First-principles data

Q: What does r2SCAN on HSE06 geometries give for Ge on Zr's site next to Si on Zr's site in monoclinic ZrO2 [P21/c] (charge +1, spin 1/2, about C1 symmetry, nucleus: Zr with 7 O at 2.00 to 2.44 Å, 2.12 Å from the atom with the most spin) (remark: the isotropic part lacks core polarization; in a test radical the isotropic part was over 25% off the all-electron value)?
A: The anisotropic component (A∥ − A_iso)/2 of the ⁹¹Zr hyperfine tensor is 0.72 MHz.